DFT results

[r²SCAN on r²SCAN+rVV10 geometries] Ru(0001) with 1 ML of H in fcc sites, reacted atomic N (turned into NH (with H from the slab, on Ru)), adsorbate coverage of 0.99 per nm² (remark: other products may be lower): adsorbate-modified work function = 4.67 eV